First-principles data

Crystal  Symmetry  Method  Computed smallest direct gap [eV]  experiment
BeO (beryllia)  Pm3̄n, No. 223  GW (G₀W₀@HSE06)  8.336  BeO (P63mc): band gap 10.6 eV